Relaxed structures from a DFT study of interstitial Ni at the As core of the Lomer edge dislocation in GaAs (F-43m)

They can include metastable forms and reference structures, such as a clean host or a free molecule. Learned potentials proposed many of the starting structures, and made any amorphous part.

The defect in the dipole's cell (As280Ga280Ni), relaxed in r2SCAN:
561
Lattice="19.9079 -20.1493 -2.0116 19.9108 20.1493 1.9971 0 0 16.0337" pbc="T T T"
As 30.498 -4.825 -0.068
Ga 19.97 -17.997 0
As 22.058 -16.562 -0.005
As 18.1 -16.496 0.002
Ga 24.429 -12.284 -0.006
Ga 20.439 -12.249 -0.005
Ga 16.541 -12.148 -0.004
Ga 12.626 -11.989 -0.005
As 26.505 -10.885 -0.006
As 18.527 -10.76 -0.005
As 22.449 -10.814 -0.007
As 10.612 -10.683 -0.004
As 14.632 -10.688 -0.005
Ga 8.635 -6.682 -0.002
Ga 12.594 -6.682 -0.004
Ga 16.488 -6.573 -0.004
Ga 20.351 -6.483 -0.006
Ga 24.352 -6.478 -0.005
Ga 28.427 -6.379 -0.03
Ga 32.549 -6.372 -0.015
As 10.614 -5.366 -0.003
As 6.732 -5.229 -0.002
As 14.497 -5.231 -0.004
As 18.34 -5.042 -0.007
As 22.294 -5.031 -0.009
As 26.309 -4.974 -0.021
As 34.71 -4.979 -0.01
Ga 9.402 -1.24 -0.003
Ga 11.833 -1.243 -0.003
Ga 5.571 -0.823 0.001
Ga 15.664 -0.823 -0.005
Ga 1.574 -0.74 0.005
Ga 19.667 -0.74 -0.004
Ga 23.689 -0.688 -0.002
Ga 37.382 -0.691 0.004
Ga 27.735 -0.645 -0.026
Ga 33.358 -0.523 0.105
As 19.568 -19.403 1.999
Ga 18.302 -15.086 2.006
Ga 22.264 -15.139 1.999
As 20.336 -13.669 2
As 24.349 -13.736 1.998
As 16.473 -13.525 2
Ga 18.523 -9.367 1.999
Ga 22.446 -9.37 1.998
Ga 26.493 -9.39 1.994
Ga 30.523 -9.389 1.99
Ga 10.614 -9.341 2.001
Ga 14.62 -9.342 2
As 8.607 -8.024 2.002
As 12.62 -8.024 2
As 16.571 -7.941 2
As 20.461 -7.905 1.998
As 24.451 -7.934 1.998
As 28.503 -7.864 1.991
Ga 10.616 -4.033 2.001
Ga 6.85 -3.868 2.002
Ga 14.384 -3.87 2
Ga 18.15 -3.629 1.997
Ga 22.114 -3.598 1.995
Ga 26.199 -3.527 1.991
Ga 34.855 -3.514 1.99
Ga 30.48 -3.381 1.969
As 8.793 -2.514 2.001
As 12.44 -2.517 2.002
As 5.13 -2.215 2.003
As 16.102 -2.215 1.998
As 20.034 -2.149 1.997
As 24.039 -2.119 1.993
As 37.017 -2.117 1.995
As 28.195 -2.028 1.983
As 32.847 -2.029 1.993
Ga 8.19 1.912 2.004
Ga 13.043 1.912 2
Ga 4.068 2.101 2.007
Ga 17.168 2.1 1.999
Ga 21.175 2.149 2
Ga 25.105 2.21 2
Ga 35.96 2.236 2.019
Ga 28.788 2.654 1.982
Ga 32.255 2.673 1.99
As 10.616 3.112 2.002
As 6.249 3.471 2.004
As 14.984 3.471 2
As 19.085 3.587 1.999
As 23.051 3.642 2.001
As 26.768 3.917 1.993
As 34.281 3.925 1.994
As 30.516 4.261 1.991
Ga 8.598 7.722 2.003
Ga 12.631 7.723 2.001
Ga 16.707 7.867 2
Ga 20.7 7.898 1.999
Ga 24.598 7.998 1.995
Ga 28.51 8.159 1.994
As 10.614 9.248 2.003
As 14.629 9.269 2.001
As 18.688 9.336 1.999
As 22.613 9.388 1.996
As 26.504 9.462 1.995
Ga 24.652 13.577 1.996
Ga 16.777 13.672 2.004
Ga 20.787 13.665 2
As 18.842 15.119 1.998
As 22.798 15.107 1.997
Ga 19.96 -18 4.002
As 22.052 -16.564 4.001
As 18.082 -16.51 4.001
Ga 24.433 -12.28 4
Ga 20.442 -12.246 4.002
Ga 16.54 -12.147 4.003
Ga 12.625 -11.99 4.004
As 26.51 -10.879 3.999
As 18.527 -10.76 4.003
As 22.452 -10.812 4.002
As 10.612 -10.683 4.005
As 14.631 -10.688 4.004
Ga 8.634 -6.681 4.006
Ga 12.595 -6.681 4.004
Ga 16.493 -6.571 4.003
Ga 20.36 -6.479 4.001
Ga 24.369 -6.471 4
Ga 28.465 -6.37 3.999
Ga 32.581 -6.372 3.997
As 10.614 -5.366 4.005
As 6.731 -5.229 4.006
As 14.5 -5.23 4.004
As 18.348 -5.042 4.002
As 22.309 -5.03 4
As 26.346 -4.977 3.998
As 34.7 -4.973 3.994
As 30.526 -4.851 3.996
Ga 9.4 -1.239 4.005
Ga 11.834 -1.242 4.005
Ga 5.561 -0.824 4.008
Ga 15.672 -0.824 4.003
Ga 1.553 -0.743 4.01
Ga 19.682 -0.744 4.002
Ga 23.717 -0.701 3.999
Ga 37.338 -0.695 3.999
Ga 27.805 -0.633 3.994
Ga 33.244 -0.624 3.998
As 7.754 0.53 4.007
As 13.476 0.53 4.004
As 3.687 0.695 4.009
As 17.546 0.695 4.002
As 21.575 0.744 4
As 25.611 0.814 3.998
As 35.445 0.821 3.997
As 29.279 1.327 3.996
As 31.769 1.333 3.995
Ga 10.616 4.638 4.006
Ga 6.407 4.913 4.008
Ga 14.826 4.913 4.004
Ga 18.877 5.009 4.004
Ga 22.842 5.053 4.004
Ga 26.679 5.291 3.997
Ga 34.369 5.299 3.998
Ga 30.521 5.562 3.996
As 8.583 6.219 4.007
As 12.649 6.219 4.005
As 16.79 6.414 4.004
As 20.807 6.477 4.004
As 24.665 6.62 3.999
As 28.514 6.825 3.999
As 32.529 6.825 3.997
Ga 14.642 10.759 4.005
Ga 18.693 10.779 4.005
Ga 22.618 10.781 4.002
Ga 26.518 10.807 4
As 16.685 12.217 4.007
As 20.679 12.243 4.004
As 24.568 12.209 4.001
As 12.635 12.281 4.004
Ga 19.033 16.549 4.003
Ga 22.995 16.52 4.002
As 21.11 18.001 4.002
As 19.568 -19.403 6.005
Ga 18.302 -15.086 5.998
Ga 22.265 -15.138 6.003
As 20.336 -13.67 6.002
As 24.351 -13.734 6.003
As 16.473 -13.526 6.006
Ga 18.526 -9.365 6.006
Ga 22.451 -9.367 6.004
Ga 26.497 -9.389 6.003
Ga 30.524 -9.393 6.002
Ga 10.614 -9.34 6.009
Ga 14.622 -9.341 6.007
As 8.607 -8.023 6.01
As 12.621 -8.023 6.008
As 16.573 -7.941 6.007
As 20.464 -7.903 6.005
As 24.458 -7.93 6.004
As 28.507 -7.871 6.002
Ga 10.616 -4.033 6.009
Ga 6.849 -3.867 6.01
Ga 14.385 -3.869 6.008
Ga 18.154 -3.629 6.006
Ga 22.122 -3.598 6.005
Ga 26.211 -3.522 6.003
Ga 34.837 -3.519 6.001
Ga 30.518 -3.363 6.002
As 8.793 -2.514 6.009
As 12.44 -2.517 6.009
As 5.126 -2.216 6.012
As 16.105 -2.216 6.007
As 20.04 -2.15 6.006
As 24.049 -2.119 6.004
As 37.002 -2.118 6
As 28.214 -2.028 6.003
As 32.834 -2.026 6.001
Ga 8.187 1.911 6.011
Ga 13.046 1.911 6.008
Ga 4.062 2.099 6.013
Ga 17.172 2.099 6.006
Ga 21.184 2.144 6.005
Ga 25.121 2.198 6.005
Ga 35.933 2.208 5.999
Ga 28.79 2.664 6.003
Ga 32.259 2.669 6.001
As 10.615 3.111 6.01
As 6.246 3.47 6.011
As 14.986 3.47 6.008
As 19.09 3.584 6.006
As 23.061 3.634 6.005
As 26.768 3.92 6.003
As 34.281 3.924 6.001
As 30.522 4.263 6.002
Ga 8.601 7.726 6.01
Ga 12.631 7.726 6.008
Ga 16.707 7.868 6.008
Ga 20.7 7.899 6.007
Ga 24.599 7.997 6.004
Ga 28.51 8.159 6.003
As 10.615 9.254 6.008
As 14.63 9.27 6.009
As 18.688 9.336 6.008
As 22.613 9.388 6.005
As 26.504 9.462 6.004
Ga 24.649 13.579 6.004
Ga 16.77 13.682 6.008
Ga 20.781 13.669 6.007
As 18.833 15.12 6.007
As 22.793 15.108 6.005
Ga 19.97 -17.997 8.003
As 22.058 -16.562 8.007
As 18.099 -16.496 8.001
Ga 24.432 -12.281 8.007
Ga 20.44 -12.25 8.007
Ga 16.542 -12.148 8.009
Ga 12.626 -11.99 8.012
As 26.51 -10.88 8.007
As 18.528 -10.761 8.01
As 22.451 -10.814 8.006
As 10.613 -10.683 8.013
As 14.633 -10.688 8.011
Ga 8.634 -6.681 8.014
Ga 12.595 -6.681 8.012
Ga 16.493 -6.571 8.011
Ga 20.36 -6.479 8.009
Ga 24.369 -6.471 8.007
Ga 28.465 -6.37 8.005
Ga 32.581 -6.372 8.005
As 10.614 -5.366 8.013
As 6.73 -5.228 8.014
As 14.5 -5.23 8.012
As 18.348 -5.042 8.01
As 22.309 -5.03 8.01
As 26.346 -4.977 8.007
As 34.7 -4.973 8.008
As 30.526 -4.851 8.007
Ga 9.4 -1.24 8.013
Ga 11.834 -1.242 8.013
Ga 5.561 -0.824 8.015
Ga 15.672 -0.824 8.011
Ga 1.553 -0.743 8.016
Ga 19.682 -0.744 8.01
Ga 23.717 -0.701 8.009
Ga 37.338 -0.695 8
Ga 27.805 -0.632 8.012
Ga 33.244 -0.624 8.004
As 7.754 0.53 8.015
As 13.476 0.53 8.011
As 3.687 0.695 8.017
As 17.546 0.695 8.01
As 21.575 0.744 8.01
As 25.611 0.815 8.012
As 35.445 0.821 8.001
As 29.279 1.327 8.009
As 31.769 1.333 8.008
Ga 10.616 4.639 8.013
Ga 6.408 4.914 8.014
Ga 14.825 4.914 8.011
Ga 18.877 5.009 8.009
Ga 22.843 5.053 8.007
Ga 26.68 5.291 8.009
Ga 34.369 5.299 8.004
Ga 30.521 5.561 8.007
As 8.584 6.221 8.014
As 12.648 6.221 8.012
As 16.79 6.414 8.011
As 20.808 6.476 8.009
As 24.666 6.62 8.008
As 28.514 6.825 8.007
As 32.529 6.825 8.006
Ga 14.642 10.76 8.012
Ga 18.689 10.782 8.011
Ga 22.616 10.782 8.009
Ga 26.517 10.808 8.008
As 16.681 12.222 8.012
As 20.676 12.245 8.01
As 24.567 12.21 8.008
As 12.633 12.28 8.013
Ga 22.989 16.521 8.01
Ga 19.022 16.552 8.011
As 21.103 18 8.01
As 19.593 -19.396 10.011
Ga 18.301 -15.087 10.011
Ga 22.265 -15.14 10.011
As 20.336 -13.671 10.012
As 24.35 -13.736 10.01
As 16.475 -13.525 10.015
Ga 18.523 -9.367 10.014
Ga 22.445 -9.372 10.01
Ga 26.493 -9.39 10.012
Ga 30.523 -9.39 10.013
Ga 10.614 -9.341 10.017
Ga 14.621 -9.342 10.015
As 8.607 -8.024 10.018
As 12.62 -8.024 10.016
As 16.571 -7.941 10.015
As 20.461 -7.906 10.012
As 24.45 -7.935 10.009
As 28.503 -7.865 10.014
Ga 10.616 -4.033 10.017
Ga 6.85 -3.868 10.018
Ga 14.384 -3.87 10.016
Ga 18.15 -3.629 10.014
Ga 22.114 -3.598 10.014
Ga 26.199 -3.527 10.014
Ga 34.855 -3.514 10.012
Ga 30.48 -3.381 10.035
As 8.794 -2.514 10.017
As 12.44 -2.517 10.017
As 5.13 -2.215 10.02
As 16.103 -2.215 10.015
As 20.034 -2.149 10.014
As 24.039 -2.118 10.015
As 37.017 -2.116 10.005
As 28.195 -2.028 10.023
As 32.847 -2.029 10.009
Ga 8.19 1.912 10.018
Ga 13.043 1.912 10.015
Ga 4.068 2.101 10.018
Ga 17.167 2.1 10.012
Ga 21.175 2.149 10.01
Ga 25.105 2.21 10.01
Ga 35.96 2.236 9.979
Ga 28.788 2.654 10.023
Ga 32.255 2.673 10.012
As 10.616 3.112 10.016
As 6.249 3.471 10.018
As 14.983 3.471 10.015
As 19.084 3.587 10.013
As 23.051 3.641 10.01
As 26.768 3.917 10.013
As 34.281 3.925 10.008
As 30.516 4.261 10.013
Ga 8.601 7.725 10.018
Ga 12.631 7.726 10.017
Ga 16.708 7.867 10.015
Ga 20.7 7.898 10.012
Ga 24.598 7.997 10.012
Ga 28.51 8.159 10.011
As 10.615 9.253 10.019
As 14.63 9.269 10.016
As 18.688 9.335 10.014
As 22.613 9.388 10.012
As 26.504 9.461 10.012
Ga 24.649 13.579 10.012
Ga 16.77 13.682 10.016
Ga 20.781 13.669 10.014
As 18.833 15.12 10.015
As 22.793 15.108 10.014
Ga 33.358 -0.522 11.896
Ga 19.972 -17.997 12.018
As 22.059 -16.562 12.017
As 18.098 -16.5 12.018
Ga 24.429 -12.285 12.015
Ga 20.44 -12.25 12.018
Ga 16.541 -12.147 12.019
Ga 12.627 -11.989 12.021
As 26.505 -10.885 12.013
As 18.527 -10.76 12.019
As 22.45 -10.814 12.016
As 10.613 -10.683 12.021
As 14.633 -10.687 12.02
Ga 8.635 -6.682 12.022
Ga 12.594 -6.682 12.02
Ga 16.488 -6.573 12.019
Ga 20.351 -6.483 12.016
Ga 24.352 -6.479 12.012
Ga 28.426 -6.38 12.036
Ga 32.549 -6.372 12.018
As 10.614 -5.366 12.021
As 6.732 -5.229 12.022
As 14.497 -5.231 12.02
As 18.34 -5.042 12.019
As 22.294 -5.031 12.018
As 26.308 -4.974 12.026
As 34.71 -4.978 12.012
Ga 9.402 -1.24 12.021
Ga 11.833 -1.243 12.021
Ga 5.571 -0.823 12.023
Ga 15.664 -0.823 12.018
Ga 1.574 -0.74 12.021
Ga 19.666 -0.741 12.016
Ga 23.689 -0.688 12.011
Ga 37.382 -0.691 11.995
Ga 27.735 -0.646 12.032
As 7.76 0.532 12.023
As 13.472 0.531 12.02
As 3.699 0.698 12.024
As 17.536 0.698 12.017
As 21.556 0.751 12.015
As 25.58 0.832 12.014
As 35.517 0.862 11.987
As 29.267 1.295 12.02
As 31.768 1.333 12.019
Ga 10.616 4.638 12.021
Ga 6.407 4.913 12.022
Ga 14.825 4.913 12.02
Ga 18.876 5.01 12.018
Ga 22.841 5.054 12.016
Ga 26.679 5.29 12.017
Ga 34.372 5.3 12.01
Ga 30.522 5.563 12.016
As 8.583 6.219 12.021
As 12.648 6.219 12.02
As 16.789 6.415 12.019
As 20.806 6.477 12.018
As 24.665 6.62 12.017
As 28.514 6.825 12.016
As 32.531 6.825 12.014
Ga 14.642 10.758 12.02
Ga 18.693 10.778 12.018
Ga 22.617 10.781 12.016
Ga 26.518 10.807 12.016
As 16.685 12.217 12.017
As 20.678 12.243 12.017
As 24.568 12.209 12.015
As 12.635 12.281 12.021
Ga 19.033 16.549 12.019
Ga 22.994 16.52 12.018
As 21.11 18.001 12.018
As 30.497 -4.827 12.072
As 19.593 -19.396 14.027
Ga 18.301 -15.087 14.026
Ga 22.265 -15.139 14.023
As 20.336 -13.67 14.023
As 24.35 -13.735 14.021
As 16.475 -13.524 14.024
Ga 18.522 -9.367 14.024
Ga 22.444 -9.371 14.021
Ga 26.481 -9.404 14.02
Ga 30.521 -9.403 14.019
Ga 10.613 -9.341 14.026
Ga 14.62 -9.342 14.024
As 8.606 -8.024 14.027
As 12.62 -8.024 14.025
As 16.57 -7.941 14.024
As 20.459 -7.905 14.022
As 24.448 -7.934 14.02
As 28.491 -7.894 14.02
Ga 10.617 -4.034 14.026
Ga 6.858 -3.87 14.027
Ga 14.378 -3.871 14.025
Ni 29.39 -3.924 14.022
Ga 18.13 -3.63 14.023
Ga 22.061 -3.601 14.021
Ga 35.07 -3.569 14.018
Ga 26.073 -3.494 14.019
Ga 31.36 -3.128 14.016
As 8.798 -2.513 14.026
As 12.438 -2.516 14.026
As 5.145 -2.213 14.028
As 16.09 -2.214 14.023
As 20.003 -2.145 14.023
As 23.952 -2.104 14.021
As 37.124 -2.101 14.017
As 28.049 -2.048 14.02
As 33.326 -1.814 14.017
Ga 8.191 1.912 14.028
Ga 13.042 1.912 14.024
Ga 4.069 2.101 14.029
Ga 17.166 2.101 14.023
Ga 21.173 2.15 14.022
Ga 25.101 2.213 14.021
Ga 35.953 2.235 14.016
Ga 28.791 2.65 14.019
Ga 32.26 2.674 14.018
As 10.615 3.112 14.026
As 6.25 3.471 14.028
As 14.982 3.471 14.024
As 19.083 3.587 14.023
As 23.049 3.643 14.022
As 26.77 3.914 14.02
As 34.281 3.928 14.018
As 30.518 4.259 14.019
Ga 8.598 7.722 14.026
Ga 12.631 7.723 14.025
Ga 16.707 7.867 14.024
Ga 20.7 7.898 14.022
Ga 24.597 7.998 14.021
Ga 28.509 8.16 14.02
As 10.614 9.247 14.024
As 14.629 9.269 14.024
As 18.688 9.336 14.024
As 22.612 9.389 14.021
As 26.503 9.462 14.02
Ga 24.652 13.577 14.019
Ga 16.777 13.672 14.02
Ga 20.787 13.665 14.021
As 18.842 15.119 14.024
As 22.798 15.107 14.022
As 7.759 0.532 16.033
As 13.472 0.531 16.029
As 3.699 0.698 16.035
As 17.536 0.698 16.028
As 21.556 0.751 16.029
As 25.58 0.832 16.03
As 35.516 0.861 16.045
As 29.267 1.295 16.018
As 31.768 1.333 16.017
Ga 10.616 4.638 16.031
Ga 6.407 4.913 16.033
Ga 14.825 4.913 16.029
Ga 18.876 5.01 16.028
Ga 22.841 5.054 16.028
Ga 26.679 5.29 16.023
Ga 34.372 5.3 16.025
Ga 30.522 5.563 16.022
As 8.582 6.219 16.031
As 12.648 6.219 16.03
As 16.789 6.415 16.029
As 20.806 6.477 16.028
As 24.665 6.62 16.024
As 28.514 6.825 16.023
As 32.531 6.825 16.022
Ga 14.64 10.758 16.029
Ga 18.691 10.78 16.028
Ga 22.616 10.782 16.026
Ga 26.517 10.807 16.025
As 16.682 12.218 16.029
As 20.677 12.244 16.027
As 24.567 12.21 16.025
As 12.625 12.276 16.03
Ga 19.103 16.543 16.028
Ga 23.02 16.517 16.026
As 21.15 18.007 16.027
